Simulation summary

HfWO4 (hafnium tungsten oxide) [Pmmm, no. 47]
functional: PBEsol
mass per unit volume: 9.987 g/cc
mean distance to the closest neighbouring atom: 2.022 Å
unit cell dimension a: 3.027 Å
b-axis lattice constant: 6.836 Å
c-axis length: 6.851 Å
⟨d_NN⟩ (W site, 6-fold coordination): 2.041 Å

TiPtS2Se2 [C2/m, no. 12]
functional: PBE+D3(BJ)
mass per unit volume: 6.617 g/cc
mean distance to the closest neighbouring atom: 2.456 Å
unit cell dimension a: 12.32 Å
b-axis lattice constant: 3.543 Å
c-axis length: 5.933 Å
lattice parameter β (conventional cell): 115.7 °

Au3Ag3Ga2 intermetallic [P-6m2, no. 187]
functional: PBEsol
mass per unit volume: 13.16 g/cc
mean distance to the closest neighbouring atom: 2.826 Å
unit cell dimension a: 5.783 Å
c-axis length: 4.592 Å
⟨d_NN⟩ (Ga site, 12-fold coordination): 2.859 Å

Hf4MoN5 [R-3m]
functional: PBEsol
mass per unit volume: 13.25 g/cc
mean distance to the closest neighbouring atom: 2.217 Å
unit cell dimension a: 3.162 Å
c-axis length: 38.21 Å
⟨d_NN⟩ (Hf site, 6-fold coordination): 2.232 Å

Sc2O3 (scandium oxide) [Pbcn, no. 60]
functional: PBEsol
mass per unit volume: 4.114 g/cc
mean distance to the closest neighbouring atom: 2.058 Å
unit cell dimension a: 7.703 Å
b-axis lattice constant: 5.304 Å
c-axis length: 5.450 Å
⟨d_NN⟩ (Sc site, 6-fold coordination): 2.123 Å
experimental value: Sc2O3 (body-centred cubic, Ia-3): density = 3.864 g/cm³

LuScInN3 (lutetium scandium indium nitride) [Imm2, no. 44]
functional: PBEsol
mass per unit volume: 8.453 g/cc
mean distance to the closest neighbouring atom: 2.275 Å
unit cell dimension a: 3.279 Å
b-axis lattice constant: 4.636 Å
c-axis length: 9.737 Å
⟨d_NN⟩ (Lu site, 6-fold coordination): 2.319 Å

Cu3ZnO4 (copper zinc oxide) [Pm-3m, no. 221]
functional: PBE
mass per unit volume: 6.825 g/cc
mean distance to the closest neighbouring atom: 2.135 Å
unit cell dimension a: 4.270 Å
⟨d_NN⟩ (Cu site, 6-fold coordination): 2.135 Å

chalcopyrite MgSnAs2 [I-42d]
functional: PBEsol
mass per unit volume: 4.411 g/cc
mean distance to the closest neighbouring atom: 2.616 Å
unit cell dimension a: 6.087 Å
c-axis length: 11.90 Å
⟨d_NN⟩ (Sn site, 4-fold coordination): 2.617 Å

Hg5S2Se2Te [I-4m2], Imm2 order with 57% unlike pairs
functional: PBEsol
mass per unit volume: 7.854 g/cc
mean distance to the closest neighbouring atom: 2.629 Å

GaAlN2 (gallium aluminum nitride) [P3m1, no. 156], ordered P3m1 structure with 38% unlike-atom pairs
functional: PBEsol
mass per unit volume: 4.742 g/cc
mean distance to the closest neighbouring atom: 1.910 Å
unit cell dimension a: 3.146 Å
c-axis length: 20.37 Å

ScZnTl intermetallic [P63/mmc, no. 194]
functional: PBEsol
mass per unit volume: 8.845 g/cc
mean distance to the closest neighbouring atom: 2.793 Å
unit cell dimension a: 4.568 Å
c-axis length: 6.538 Å
⟨d_NN⟩ (Sc site, 12-fold coordination): 3.103 Å

HgZnSeTe [R3m, no. 160]
functional: PBE
mass per unit volume: 6.554 g/cc
mean distance to the closest neighbouring atom: 2.585 Å
unit cell dimension a: 4.398 Å
c-axis length: 21.45 Å
⟨d_NN⟩ (Hg site, 4-fold coordination): 2.750 Å